Calculations on an O atom (bonded to 1 In, 2 Ga and 1 Zn; 3.18 Å from the defect) at an O vacancy (charge 0; the missing O was bonded to 1 In and 3 Zn; nearest metals Zn at 1.7 Å, Zn at 1.9 Å, In at 2.0 Å, Zn at 2.5 Å and Ga at 3.5 Å) in InGaZnO4 (amorphous) with DFT-r2SCAN (remark: such values missed their lab check; a learned potential made the glass; it may ionize in a larger cell) yield a quadrupole coupling C_Q of ¹⁷O of 1.46 MHz and a field-gradient asymmetry η of 0.86.